{"formula": "Ga₂CuPd₄Mn", "sg": "P4/mmm, No. 123", "case": "6 GPa", "xc": "LDA", "net moment [μB/atom]": 0.00}
{"formula": "Pd₂Pt₂Fe₇Mn₃", "sg": "P4mm, No. 99", "xc": "r2SCAN", "remark": "not the ground state", "net moment [μB/atom]": 2.27}
{"formula": "CdMnSe2", "sg": "Cm", "case": "+0.8% biaxial strain in the (001) plane", "xc": "PBEsol", "net moment [μB/atom]": 0.00}
{"formula": "SbRuO₃", "sg": "Pm3̄m, No. 221", "xc": "r2SCAN", "remark": "doubtful", "net moment [μB/atom]": 0.23}
{"formula": "Cu₄Pt₅Co", "sg": "P4/mmm, No. 123", "xc": "r2SCAN", "net moment [μB/atom]": 0.27}
{"formula": "MgMnCu4Al2", "sg": "P4/mmm", "case": "on the lattice of MgMnCu4Zn2", "xc": "r2SCAN", "net moment [μB/atom]": 0.00}
{"formula": "Hf2Co6C", "sg": "Fm-3m", "xc": "PBEsol", "net moment [μB/atom]": 0.20}
{"formula": "VTiO₄", "sg": "Pmc2₁, No. 26", "case": "under biaxial strain of +0.75% in the (001) plane", "xc": "PBEsol+U", "net moment [μB/atom]": 0.17}